With DFT (r2SCAN), we obtain for La3PtGa3 (C2/m) an ω$_p$ of 2.11 eV, a root-mean-square Fermi velocity of 2.44 ×10⁵ m/s, a ρ$_0$ × λ of 29.7 ×10⁻¹⁶ Ω m², a ħω_p,min of 1.80 eV, an ω$_p$,max of 2.25 eV and a resistivity × MFP along the best axis of 26.4 ×10⁻¹⁶ Ω m².